Simulation summary

- amorphous InGaZnO_x (In/Ga/Zn molar ratio 2/3/1), Ga atom (bonded to 4 O at 1.81 to 1.92 Å), melt-quench model no. 7, without defects: LAK on r2SCAN geometries (remark: such values missed their lab check; a learned potential made the glass) ⁷¹Ga quadrupole coupling C_Q (eQV_zz/h) 15.7 MHz
- Ga-Zn-O in the amorphous phase (Ga:Zn at. ratio 1:1), Ga atom (bonded to 5 O at 1.86 to 2.08 Å), melt-quench model no. 4, without defects: r2SCAN with semicore states (remark: such values missed their lab check; a learned potential made the glass) ⁷¹Ga quadrupole coupling C_Q (eQV_zz/h) 7.4 MHz
- In-Ga-O in the amorphous phase (In:Ga at. ratio 1:5), Ga atom (bonded to 5 O at 1.84 to 2.18 Å), melt-quench model no. 8, without defects: r2SCAN with semicore states (remark: such values missed their lab check; a learned potential made the glass; the sign means little, as η is near 1) ⁷¹Ga quadrupole coupling C_Q (eQV_zz/h) -18.4 MHz
- Ga-Zn-O in the amorphous phase (Ga:Zn at. ratio 2:1), Ga atom (neighbours O at 1.82, 1.83 and 1.86 Å; H at 1.60 Å; nearest metal Ga at 2.95 Å; 1.6 Å from the defect) at an O vacancy holding two H (charge 0; as two H on metals; the missing O was bonded to 2 Ga and 1 Zn; nearest metals Ga at 1.7 Å, Ga at 1.9 Å, Zn at 2.0 Å, Zn at 3.0 Å and Ga at 3.1 Å): LAK on r2SCAN geometries (remark: such values missed their lab check; a learned potential made the glass) ⁷¹Ga quadrupole coupling C_Q (eQV_zz/h) 10.4 MHz, electric field gradient asymmetry parameter 0.80
- amorphous In-Ga oxide (In:Ga = 1:1), Ga atom (bonded to 4 O; 3.97 Å from the defect) at an O vacancy with one H 2.6 Å away (charge -1; as H on metal; the missing O was bonded to 2 In and 1 Ga; the metals nearest to the vacant site are Ga at 1.6 Å, In at 1.9 Å, In at 2.0 Å, Ga at 3.6 Å and In at 3.7 Å): LAK on r2SCAN geometries (remark: such values missed their lab check; a learned potential made the glass; metals trap two of the electrons, and in HSE06 such forms are almost never as stable as charge +1) ⁷¹Ga quadrupole coupling C_Q (eQV_zz/h) -20.5 MHz
- amorphous form of InGaZnO₄, Ga atom (neighbours O at 1.88, 1.88, 1.92 and 2.03 Å; H at 1.69 Å; nearest metal Ga at 3.01 Å; 1.69 Å from the defect) at an O vacancy holding one H (charge -1; as H on metal; the missing O was bonded to 1 In, 1 Ga and 1 Zn; nearest metals Ga at 1.7 Å, Zn at 1.7 Å, In at 2.4 Å, Ga at 2.6 Å and In at 2.9 Å): LAK on r2SCAN geometries (remark: such values missed their lab check; a learned potential made the glass; it may ionize in a larger cell; metals trap two of the electrons, and in HSE06 such forms are almost never as stable as charge +1) ⁷¹Ga quadrupole coupling C_Q (eQV_zz/h) -11.3 MHz, electric field gradient asymmetry parameter 0.86
- amorphous InGaZnO_x (In/Ga/Zn molar ratio 1/4/1), Ga atom (bonded to 4 O; 3.45 Å from the defect) at an O vacancy holding one H (charge +1; as H on metal; the missing O was bonded to 3 Ga; nearest metals Ga at 1.8 Å, Ga at 2.0 Å, Ga at 2.5 Å, Ga at 3.4 Å and In at 3.6 Å): LAK on r2SCAN geometries (remark: such values missed their lab check; a learned potential made the glass) ⁷¹Ga quadrupole coupling C_Q (eQV_zz/h) -12.9 MHz
- amorphous Ga-Zn oxide (Ga:Zn = 5:1), Ga atom (bonded to 4 O at 1.80 to 1.87 Å) (the higher in coupling of 2 such), defect-free, quenched sample 3: r2SCAN with semicore states (remark: such values missed their lab check; a learned potential made the glass) ⁷¹Ga quadrupole coupling C_Q (eQV_zz/h) 20.3 MHz